Calculated properties

CuAsTe2 in R-3m by MS2 -> density of states within about 0.2 eV of the Fermi level 0.382 states/eV per atom
Al4CuRh in P4/mmm, No. 123, pressurized to 5 GPa by DFT (r2SCAN) -> density of states within about 0.2 eV of the Fermi level 0.411 states/eV per atom
NiRh2 in I4/mmm by WC -> density of states within about 0.2 eV of the Fermi level 1.715 states/eV per atom, mean Fermi velocity 3.491 10⁵ m/s
C4NbSi3 in P3m1, No. 156 by GFN1-xTB (tight binding) -> density of states within about 0.2 eV of the Fermi level 0.541 states/eV per atom, shear modulus (Hill average) 88.58 GPa, Young's modulus (Hill average) 226.7 GPa, elastic constant C11 324.1 GPa, elastic constant C12 117.2 GPa, elastic constant C13 79.93 GPa